At the r2SCAN ΔSCF level, the vacancy–B complex (V_N–B_Ga) in wurtzite GaN (charge +1, atom: Ga with 3 N at 1.95 to 1.96 Å, 1.8 Å from the defect) (remark: such values missed their lab check, which had only other elements) shows a core-level Ga 2p binding-energy shift (relative to the perfect crystal) of 0.39 eV, an initial-state part of the Ga 2p shift (relative to the perfect crystal) of 0.74 eV and a final-state (screening) part of the Ga 2p shift (relative to the perfect crystal) of -0.35 eV.
At the r2SCAN ΔSCF level, a Ga atom (neighbours O at 1.91, 1.92, 2.01 and 2.03 Å; H at 1.61 Å; nearest metal Ga at 2.93 Å; 1.61 Å from the defect) at an O vacancy holding two H (charge +2; as one H on metal and a hydroxyl; the missing O was bonded to 3 Ga; nearest metals Ga at 1.6 Å, Ga at 2.1 Å, Ga at 2.7 Å, Ga at 2.9 Å and In at 3.4 Å) in amorphous InGaZnO₄ quenched at 3 K/ps (remark: not checked against measurements; a learned potential made the glass; includes a lasting rearrangement of the glass; without the cell's charged background, about 0.2 eV higher per unit of positive charge) shows a core-level Ga 2p binding-energy shift (relative to its element's mean in the defect-free film) of 0.10 eV.
According to HSE06 ΔSCF on r2SCAN geometries, a Ga atom (with a share of the trapped electrons; neighbours O at 1.91, 1.91 and 1.92 Å; nearest metal Ga at 2.48 Å; 2.0 Å from the defect) at an O vacancy holding one H (charge -1; as H on metal; the missing O was bonded to 3 Ga; nearest metals Ga at 1.3 Å, Ga at 2.0 Å, Ga at 2.4 Å, Ga at 3.0 Å and Ga at 3.5 Å) in amorphous Ga-Zn oxide (Ga:Zn = 5:1) (remark: not checked against measurements; a learned potential made the glass; metals trap two of the electrons, and in HSE06 such forms are almost never as stable as charge +1; without the cell's charged background, about 0.2 eV higher per unit of positive charge) has a core-level Ga 2p binding-energy shift (relative to its element's mean in the defect-free film) of -0.73 eV.
According to PBEsol ΔSCF on HSE06 geometries, a Ga atom (bonded to 3 N at 1.93 to 1.94 Å and 1 O at 1.94 Å; 0.9 Å into the GaN from the interface at the Ga face (0001) of GaN) in a stack of SiO2 on the polar faces of GaN (remark: atoms' shifts narrowly missed their lab check; one small model of the interface) has a core-level Ga 2p binding-energy shift (relative to the mean line inside the GaN) of 0.27 eV, an initial-state part of the Ga 2p shift (relative to the mean line inside the GaN) of 0.04 eV and a final-state (screening) part of the Ga 2p shift (relative to the mean line inside the GaN) of 0.23 eV.
At the r2SCAN ΔSCF on HSE06 geometries level, a Ga atom (bonded to 4 As at 2.44 to 2.48 Å; 6.2 Å into the GaAs from the interface) in a stack of HfO₂ on GaAs(001) with Ga termination (remark: atoms' shifts narrowly missed their lab check; one small model of the interface) shows a core-level Ga 2p binding-energy shift (relative to the mean line inside the GaAs) of 0.01 eV.
According to r2SCAN ΔSCF, a Ga atom (with a share of the trapped electrons; neighbours O at 1.87, 1.91 and 1.92 Å; nearest metal In at 2.66 Å; 1.61 Å from the defect) at an O vacancy (charge 0; the missing O was bonded to 3 In and 1 Ga; nearest metals Ga at 1.6 Å, In at 1.8 Å, In at 2.4 Å, In at 2.7 Å and In at 3.4 Å) in amorphous multicomponent oxide with In, Ga and Zn cations in a mole ratio of 3:1:1 (remark: not checked against measurements; a learned potential made the glass) has a core-level Ga 2p binding-energy shift (relative to its element's mean in the defect-free film) of -0.26 eV.
At the HSE06 ΔSCF on r2SCAN geometries level, a Ga atom (with a share of the trapped electrons; neighbours O at 1.84, 1.85 and 1.98 Å; nearest metal Ga at 2.51 Å; 1.45 Å from the defect) at an O vacancy (charge 0; the missing O was bonded to 2 Ga and 2 Zn; nearest metals Ga at 1.4 Å, Ga at 1.6 Å, Zn at 2.3 Å, Zn at 2.8 Å and Zn at 2.9 Å) in amorphous Ga-Zn oxide (Ga:Zn = 1:1) (remark: not checked against measurements; a learned potential made the glass) shows a core-level Ga 2p binding-energy shift (relative to its element's mean in the defect-free film) of -0.10 eV.
At the LAK ΔSCF on r2SCAN geometries level, a Ga atom (neighbours O at 1.85, 1.86 and 1.92 Å; H at 1.57 Å; nearest metal In at 3.15 Å; 1.57 Å from the defect) at an O vacancy holding one H (charge +1; as H on metal; the missing O was bonded to 2 In and 1 Ga; nearest metals Ga at 1.8 Å, In at 2.6 Å, In at 2.6 Å, Ga at 2.9 Å and In at 3.6 Å) in indium gallium oxide (amorphous, 3 In per 1 Ga) (remark: not checked against measurements; a learned potential made the glass; without the cell's charged background, about 0.2 eV higher per unit of positive charge) shows a core-level Ga 2p binding-energy shift (relative to its element's mean in the defect-free film) of 0.29 eV.
According to HSE06 ΔSCF on r2SCAN geometries, a Ga atom (with a share of the trapped electrons; neighbours O at 1.83, 1.88 and 1.89 Å; nearest metal In at 2.57 Å; 2.67 Å from the defect) at an O vacancy holding one H (charge -1; as H on metal; the missing O was bonded to 2 Ga and 1 Zn; nearest metals Zn at 1.9 Å, Ga at 2.0 Å, Ga at 2.7 Å, Ga at 3.2 Å and In at 3.4 Å) in amorphous multicomponent oxide with In, Ga and Zn cations in a mole ratio of 1:3:2 (remark: not checked against measurements; a learned potential made the glass; metals trap two of the electrons, and in HSE06 such forms are almost never as stable as charge +1; without the cell's charged background, about 0.2 eV higher per unit of positive charge) has a core-level Ga 2p binding-energy shift (relative to its element's mean in the defect-free film) of -0.80 eV.
At the r2SCAN ΔSCF level, the O–Al complex (Oᵢ–Al_Ga) in monoclinic Ga₂O₃ (charge -2, on the Ga site with 6 O at 1.94 to 2.08 Å, atom: Ga with 5 O at 1.85 to 2.06 Å, 2.1 Å from the defect) (remark: such values missed their lab check, which had only other elements) shows a core-level Ga 2p binding-energy shift (relative to the same site in the perfect crystal) of -1.02 eV, a core-level Ga 2p binding-energy shift (relative to the mean over Ga's sites in the perfect crystal) of -0.98 eV, an initial-state part of the Ga 2p shift (relative to the same site in the perfect crystal) of -1.03 eV and a final-state (screening) part of the Ga 2p shift (relative to the same site in the perfect crystal) of 0.01 eV.
At the r2SCAN ΔSCF level, P substituting for Ga in zinc-blende GaAs (charge 0, atom: Ga with 4 As at 2.42 to 2.48 Å, 3.9 Å from the defect) (remark: such values missed their lab check, which had only other elements; metastable, as the same atoms form a lower defect; one k-point can split like atoms by about 0.3 eV) shows a core-level Ga 2p binding-energy shift (relative to the perfect crystal) of -0.24 eV, an initial-state part of the Ga 2p shift (relative to the perfect crystal) of -0.24 eV and a final-state (screening) part of the Ga 2p shift (relative to the perfect crystal) of 0.00 eV.
According to r2SCAN ΔSCF, a Ga atom (with a share of the trapped electrons; neighbours O at 1.83, 1.89 and 1.95 Å; nearest metal In at 2.63 Å; 2.14 Å from the defect) at an O vacancy holding one H (charge -1; as H on metal; the missing O was bonded to 2 In, 1 Ga and 1 Zn; nearest metals In at 2.1 Å, Zn at 2.1 Å, Ga at 2.1 Å, In at 2.2 Å and Zn at 3.3 Å) in amorphous multicomponent oxide with In, Ga and Zn cations in a mole ratio of 2:1:3 (remark: not checked against measurements; a learned potential made the glass; metals trap two of the electrons, and in HSE06 such forms are almost never as stable as charge +1; includes a lasting rearrangement of the glass; without the cell's charged background, about 0.2 eV higher per unit of positive charge) has a core-level Ga 2p binding-energy shift (relative to its element's mean in the defect-free film) of -0.23 eV.
According to r2SCAN ΔSCF on HSE06 geometries, a Ga atom (bonded to 4 O at 1.82 to 1.88 Å; 2.7 Å from the defect's centre; 5.8 Å into the amorphous InGaZnO4 from the interface) at an O vacancy (charge +2; 6.5 Å into the amorphous InGaZnO4 from the interface) in a stack of bilayer of a-HfO₂ on top of a-InGaZnO₄ (remark: atoms' shifts narrowly missed their lab check; one small model of the interface) has a core-level Ga 2p binding-energy shift (relative to the same atom without the defect) of 0.46 eV.
At the HSE06 ΔSCF on r2SCAN geometries level, a metal with a share of the trapped electrons at an O vacancy (charge 0) in indium gallium oxide (amorphous, 1 In per 5 Ga) (remark: not checked against measurements; a learned potential made the glass; some sites include a lasting rearrangement of the glass) shows a core-level Ga 2p binding-energy shift (relative to its element's mean in the defect-free film, mean over 12 sites where that is Ga) of -0.39 eV, a core-level Ga 2p binding-energy shift (relative to its element's mean in the defect-free film, lowest of 12 sites where that is Ga) of -0.67 eV, a core-level Ga 2p binding-energy shift (relative to its element's mean in the defect-free film, highest of 12 sites where that is Ga) of 0.04 eV, a scatter (1σ) of the core-level Ga 2p binding-energy shift (over 12 sites where that is Ga) of 0.24 eV, a core-level Ga 2p binding-energy shift (relative to its element's mean in the defect-free film, mean over the 8 sites where it's bonded to 3 O) of -0.37 eV and a core-level Ga 2p binding-energy shift (relative to its element's mean in the defect-free film, mean over the 4 sites where it's bonded to 4 O) of -0.42 eV.
At the r2SCAN ΔSCF level, a Ga atom (with a share of the trapped electrons; neighbours O at 1.83, 1.89 and 1.91 Å; nearest metal In at 2.92 Å; 1.68 Å from the defect) at an O vacancy (charge 0; the missing O was bonded to 1 In and 2 Ga; nearest metals In at 1.6 Å, Ga at 1.7 Å, Ga at 2.9 Å, In at 3.1 Å and Zn at 3.4 Å) in amorphous In-Ga-Zn oxide (In:Ga:Zn = 1:2:1) (remark: not checked against measurements; a learned potential made the glass; includes a lasting rearrangement of the glass) shows a core-level Ga 2p binding-energy shift (relative to its element's mean in the defect-free film) of -0.49 eV.
At the LAK ΔSCF on r2SCAN geometries level, the metal atom (of those within 4 Å) whose 1s level changes most at an O vacancy (charge +2) in amorphous multicomponent oxide with In, Ga and Zn cations in a mole ratio of 1:1:2 (remark: not checked against measurements; a learned potential made the glass; without the cell's charged background, about 0.2 eV higher per unit of positive charge; some sites aren't minima in HSE06; most sites include a lasting rearrangement of the glass) shows a core-level Ga 2p binding-energy shift (relative to its element's mean in the defect-free film, mean over 4 sites where that is Ga) of 0.53 eV, a core-level Ga 2p binding-energy shift (relative to its element's mean in the defect-free film, lowest of 4 sites where that is Ga) of 0.26 eV and a core-level Ga 2p binding-energy shift (relative to its element's mean in the defect-free film, highest of 4 sites where that is Ga) of 1.03 eV.